Calculations on the reaction Hf(MeCp)2Me2 → C14H19Hf* + H* (by C-H scission; Hf(MeCp)2Me2 = dimethylbis(methylcyclopentadienyl)hafnium) at a full inhibitor layer of (dimethylamino)trimethylsilane (bound by SiMe3(NMe2) → SiC5H14N* + ½ H2; 2.0 per nm²), less one molecule per cell, on clean tungsten (110) surface (surface cell area 1.48 nm²) with r2SCAN+rVV10 (remark: other bonds change too) yield a reacting C-H distance at the transition state of 1.42 Å, a reacting H-W distance at the transition state of 1.83 Å and a reacting C-W distance at the transition state of 2.32 Å.

With r2SCAN+rVV10, we obtain for the reaction O-[C3H9Si]* + InMe3 → O-InMe2* + [C3H9Si]Me (InMe3 = trimethylindium) at a full inhibitor layer of (dimethylamino)trimethylsilane (bound by SiMe3(NMe2) + H* → SiC3H9* + C2H7N; 2.7 per nm²) on amorphous Al2O3 surface with an OH density of 7.2 nm⁻² (surface cell area 1.11 nm²) (remark: not checked against measurements; one patch of a glass that a learned potential made; the slab has a lower form) a transition-state energy (relative to the separated reactants) of 1.08 eV, an activation barrier (from the adsorbed state) of 1.78 eV, a reaction energy (from the separated reactants to the adsorbed products) of -0.18 eV and a reaction energy (from the separated reactants to the separated products) of 0.36 eV.

With r2SCAN+rVV10, we obtain for tricarbonyl(trimethylenemethane)ruthenium adsorbed on a full inhibitor layer of aniline (bound by aniline → C6H6N* + H*; 1.7 per nm²) on bare amorphous HfO2 (1.19 nm² cell) (remark: not checked against measurements; one patch of a glass that a learned potential made) a molecular adsorption energy (negative if bound) of -0.77 eV.

With optB88-vdW//r2SCAN+rVV10, we obtain for the reaction O-H* + Cu(dmap)2 → O-Cu(dmap)* + Hdmap (Cu(dmap)2 = bis(1-dimethylamino-2-propoxo)copper) at a full inhibitor layer of (dimethylamino)trimethylsilane (bound by SiMe3(NMe2) + H* → SiC3H9* + C2H7N; 0.7 per nm²) on methylated amorphous SiO2 with 2.8 Si-CH3/nm² and 1.4 OH/nm² (model of SiOCH) (surface cell area 1.45 nm²) (remark: not checked against measurements; one patch of a glass that a learned potential made; the slab may have a lower form) a transition-state energy (relative to the separated reactants) of -0.60 eV, an activation barrier (from the adsorbed state) of 0.60 eV, a shift of the transition-state energy by the inhibitor (inhibited less uninhibited surface, each at its best site) of 0.63 eV, a reaction energy (from the separated reactants to the adsorbed products) of -0.82 eV and a reaction energy (from the separated reactants to the separated products) of 0.40 eV.

With optB88-vdW//r2SCAN+rVV10, we obtain for the reaction C8H17S* → C8H16 + SH* at a full inhibitor layer of 1-octanethiol (bound by OctSH → C8H17S* + ½ H2; 5.7 per nm²) on clean ruthenium (0001) surface (surface cell area 1.57 nm²) (remark: r2SCAN+rVV10 missed its lab check on layers' densities and losses) an activation barrier of 1.55 eV, a reaction energy (to the adsorbed products) of 1.15 eV, a reaction energy (to the separated products) of 2.69 eV and a desorption energy of the gaseous product of 1.54 eV.

With r2SCAN+rVV10, we obtain for bis(cyclopentadienyl)dimethylhafnium adsorbed on a full inhibitor layer of acetylacetone (enol) (bound by Hacac → C5H7O2* + ½ H2; 2.7 per nm²), less one molecule per cell, on bare Cu(111) (1.48 nm² cell) (remark: not checked against measurements) a molecular adsorption energy (negative if bound) of -1.02 eV.

Calculations on the initial uptake of methoxo(methyl)bis(methylcyclopentadienyl)hafnium with no inhibitor on bare Cu(111) versus 4H-SiC(0001), with one H on each top Si atom (at 10 Pa precursor) with transition-state theory on rev-vdW-DF2//r2SCAN+rVV10 (no better than guessing on published processes) (remark: this method missed its lab check on sticking probabilities; first steps on ideal surfaces, not a film's selectivity; the limits are for a further step that takes 1 s or no time; this approach missed its lab check on selectivity; uptake on Cu(111) may be too high; uptake on H-terminated SiC may be too low) yield a lower limit of log10 of the uptake rate on Cu(111) over that on H-terminated SiC (150 °C) of 15.7, a lower limit of log10 of the uptake rate on Cu(111) over that on H-terminated SiC (250 °C) of 12.5, a lower limit of log10 of the uptake rate on Cu(111) over that on H-terminated SiC (350 °C) of 10.4, a upper limit of log10 of the uptake rate on Cu(111) over that on H-terminated SiC (150 °C) of 23.9, a upper limit of log10 of the uptake rate on Cu(111) over that on H-terminated SiC (250 °C) of 19.2 and a upper limit of log10 of the uptake rate on Cu(111) over that on H-terminated SiC (350 °C) of 16.0.

Calculations on the reaction Ru(tmm)(CO)3 → Ru(tmm)(CO)2* + CO (Ru(tmm)(CO)3 = tricarbonyl(trimethylenemethane)ruthenium) at a full inhibitor layer of (dimethylamino)trimethylsilane (bound by SiMe3(NMe2) + H* → SiC3H9* + C2H7N; 2.8 per nm²) on native cobalt oxide, modelled as wurtzite CoO(0001) with 5.7 bridging OH/nm² (surface cell area 1.40 nm², p = 10 Pa) with transition-state theory on optB88-vdW//r2SCAN+rVV10 (remark: not checked against measurements; from a constrained structure, not a true saddle; this method nearly closes the oxide's gap; with estimated vibrations) yield a log10 of the rate constant of the reaction from the adsorbed state in s⁻¹ (250 °C) of -21.0.

Calculations on the reaction Ru(chd)(C6H5)* + H2 → Ru(C6H5)(H2)* + chd (with the co-reactant's H-H bond parted) on Cu2O(100) with 5.6 bridging OH per nm² (a model of copper's native oxide), carrying the product of Ru(C6H6)(chd) → C12H13Ru* + H* (by C-H scission, and then H2O leaves to the gas, taking the surface's OH with it) (surface cell area 1.43 nm², p = 10 Pa) with transition-state theory on HSE06-D3(BJ)//r2SCAN+rVV10 (remark: not checked against measurements; a higher saddle may lie on the way; a lower path may exist; an unconfirmed saddle; the precursor's own reaction is doubtful; the saddle may be that of another motion; with estimated vibrations) yield a Arrhenius activation energy of the reaction from the adsorbed state (250 °C) of 1.24 eV, a log10 of the rate constant of the reaction from the adsorbed state in s⁻¹ (250 °C) of 0.2, a log10 of the reverse rate constant in s⁻¹ (250 °C) of 5.8 and a log10 of the reaction probability per collision (250 °C) of -12.7.

With transition-state theory on rev-vdW-DF2//r2SCAN+rVV10, we obtain for bis(hexafluoroacetylacetonato)copper adsorbed on amorphous Si3N4 with 4.3 NH2 and 4.3 NH per 100 Å² of surface (surface cell area 2.33 nm², p = 10 Pa) (remark: not checked against measurements; a lower, reacted state exists; one patch of a glass that a learned potential made; the slab has a lower form) a log10 of the equilibrium fractional coverage by the intact molecule, ignoring reactions (250 °C) of -2.9.

With transition-state theory on rev-vdW-DF2//r2SCAN+rVV10, we obtain for the reaction [C6H6N]* + MoO2Cl2 → Cl* + [C6H6N]MoO2Cl at a full inhibitor layer of aniline (bound by aniline → C6H6N* + ½ H2; 3.9 per nm²), less one molecule per cell, on 0.50 ML O/Mo(110) in the (2×1) phase (3-fold hollow sites) (surface cell area 1.82 nm², p = 10 Pa) (remark: not checked against measurements; a lower path may exist; from a constrained structure, not a true saddle; the top may be a constrained point on the way into the layer; with estimated vibrations) a log10 of the net rate per site in s⁻¹, ignoring competing reactions (250 °C) of -0.8, a log10 of the net rate per site in s⁻¹, ignoring competing reactions (400 °C) of 0.2 and a log10 of the net rate per site in s⁻¹, ignoring competing reactions (550 °C) of 0.2.

With transition-state theory on optB88-vdW//r2SCAN+rVV10, we obtain for the reaction Ge-H* + aniline → Ge-NHPh* + H2 on H-capped germanium (100)-(2×1) surface, one H on each atom of the dimers (surface cell area 1.28 nm², p = 10 Pa) (remark: r2SCAN+rVV10 missed its lab check on sticking probabilities; a lower path may exist; with estimated vibrations) a Arrhenius activation energy of the reaction from the adsorbed state (250 °C) of 1.85 eV, a log10 of the rate constant of the reaction from the adsorbed state in s⁻¹ (250 °C) of -6.4, a log10 of the reverse rate constant in s⁻¹ (250 °C) of -2.8 and a log10 of the reaction probability per collision (250 °C) of -18.9.

Calculations on the reaction MoO2Cl2 → MoO2Cl* + Cl* at a full inhibitor layer of methanesulfonic acid (bound by MeSO3H → CH3SO3* + ½ H2; 5.6 per nm²) on bare (100) face of TiN (surface cell area 1.78 nm²) with optB88-vdW//r2SCAN+rVV10 (remark: not checked against measurements; from a constrained structure, not a true saddle; its electronic state is in doubt) yield a transition-state energy (relative to the separated reactants) of 4.49 eV, an activation barrier (from the adsorbed state) of 5.00 eV and a shift of the transition-state energy by the inhibitor (inhibited less uninhibited surface, each at its best site) of 7.97 eV.

Calculations on the reaction MoCl5 → MoCl4* + Cl* at a full inhibitor layer of (dimethylamino)trimethylsilane (bound by SiMe3(NMe2) → SiC5H14N* + H*; 2.7 per nm²) on bare CoSi2(111), ending in a Si-Co-Si trilayer (1.10 nm² cell, gas at 10 Pa) with transition-state theory on rev-vdW-DF2//r2SCAN+rVV10 (remark: not checked against measurements; from a constrained structure, not a true saddle; includes a rearrangement of the surface; other bonds change too; the adsorbed precursor is ionized, so this holds only at about one per cell; the inhibitors move aside, over an unknown barrier; the top may be a constrained point on the way into the layer; with estimated vibrations) yield a Arrhenius activation energy of the reaction from the adsorbed state (400 °C) of 0.62 eV, a log10 of the rate constant of the reaction from the adsorbed state in s⁻¹ (400 °C) of 7.0 and a log10 of the forward rate per site in s⁻¹, ignoring the reverse reaction (400 °C) of 0.8.

With RPBE//r2SCAN+rVV10, we obtain for the reaction Hf(OtBu)4 → C16H35HfO4* + H* (by C-H scission; Hf(OtBu)4 = tetrakis(tert-butoxo)hafnium) on bare (110) face of NiAl (surface cell area 0.92 nm²) (remark: r2SCAN+rVV10 missed its lab check on barriers; crowded by its periodic images) an activation barrier (from the adsorbed state) of 1.10 eV and a transition-state energy (relative to the separated reactants) of 3.63 eV.

With transition-state theory on rev-vdW-DF2//r2SCAN+rVV10, we obtain for the reaction [C2H3O2]* + HfCl4 → Cl* + [C2H3O2]HfCl3* at a full inhibitor layer of acetic acid (bound by AcOH → C2H3O2* + ½ H2; 7.2 per nm²) on clean platinum (111) surface (surface cell area 1.67 nm², p = 10 Pa) (remark: not checked against measurements; an inhibitor lifts off the surface, over an unknown barrier; an unconfirmed saddle; includes a rearrangement of the surface; with estimated vibrations) a log10 of the reverse rate constant in s⁻¹ (250 °C) of 2.3 and a log10 of the forward rate per site in s⁻¹, ignoring the reverse reaction (250 °C) of 3.1.

With transition-state theory on r2SCAN+rVV10, we obtain for the reaction RuEt(CO)2* + H2 → RuH(CO)2* + C2H6 on hydroxylated monoclinic ZrO2(-111), with 4.5 bridging OH per nm², carrying the product of O-H* + RuCpEt(CO)2 → O-RuEt(CO)2* + CpH (1.33 nm² cell, gas at 10 Pa) (remark: not checked against measurements; the reference surface relaxed to a lower form) a Arrhenius activation energy of desorption of the gaseous product (250 °C) of 0.27 eV, a log10 of the prefactor of desorption of the gaseous product in s⁻¹ (250 °C) of 14.3 and a log10 of the rate constant of desorption of the gaseous product in s⁻¹ (250 °C) of 11.7.

With transition-state theory on optB88-vdW//r2SCAN+rVV10, we obtain for the reaction [C4H9S]* + HfCl4 → Cl* + [C4H9S]HfCl3 at a full inhibitor layer of butanethiol (bound by BuSH + OH* → C4H9S* + H2O; 5.8 per nm²) on hydroxylated h-La2O3(0001) with 10.0 OH nm⁻² (surface cell area 1.20 nm², p = 10 Pa) (remark: not checked against measurements; a higher saddle may lie on the way; from a constrained structure, not a true saddle; other bonds change too; the slab has a lower form; the surface has many forms, and lower ones may exist; with estimated vibrations) a log10 of the rate constant of the reaction from the adsorbed state in s⁻¹ (250 °C) of -13.1.

Calculations on the reaction Mo(CO)6 → Mo(CO)5* + CO* on bare WC(0001), W termination (surface cell area 0.88 nm², p = 10 Pa) with transition-state theory on r2SCAN+rVV10 (remark: this method missed its lab check on sticking probabilities; a lower path may exist; with estimated vibrations) yield a log10 of the net rate per site in s⁻¹, ignoring competing reactions (150 °C) of -43.7, a log10 of the net rate per site in s⁻¹, ignoring competing reactions (250 °C) of -32.7, a log10 of the net rate per site in s⁻¹, ignoring competing reactions (350 °C) of -25.2 and a log10 of the net rate per site in s⁻¹, ignoring competing reactions (450 °C) of -19.8.

Calculations on the reaction Ge-H* + RuO4 → Ge-(RuO4·H)* on dimerized (100) face of Si0.5Ge0.5 (2×1 reconstruction, every dimer atom singly H-terminated) (surface cell area 1.22 nm²) with rev-vdW-DF2//r2SCAN+rVV10 (remark: r2SCAN+rVV10 missed its lab check on barriers; a lower, reacted state exists; one random arrangement of the alloy) yield an activation barrier (from the adsorbed state) of 0.06 eV.

With r2SCAN+rVV10, we obtain for the reaction RuH(PhEt)* + H2 → RuH(H2)* + PhEt on Si(100)-(2×1), with one H on each dimer atom, carrying the product of Ru(PhEt)(Et-chd) → Ru(PhEt)* + Et-chd (surface cell area 1.18 nm²) (remark: not checked against measurements; a lower path may exist; the precursor's own reaction is doubtful; the products lie above the transition state) an activation barrier (from the adsorbed state) of 1.28 eV and a transition-state energy (relative to the separated reactants) of 1.20 eV.

With r2SCAN+rVV10, we obtain for the reaction [C2H3O2]* + Ru(EtCp)2 → EtCp* + [C2H3O2]Ru(EtCp)* (Ru(EtCp)2 = bis(ethylcyclopentadienyl)ruthenium) at a full inhibitor layer of acetic acid (bound by AcOH + OH* → C2H3O2* + H2O; 4.1 per nm²), less one molecule per cell, on amorphous MoO3 with 4.1 OH per nm² (a model of molybdenum's native oxide) (1.46 nm² cell) (remark: not checked against measurements; a structure isn't fully relaxed; one patch of a glass that a learned potential made; the reference layer relaxed to a lower form) a reaction energy (from the separated reactants to the adsorbed products) of 1.28 eV.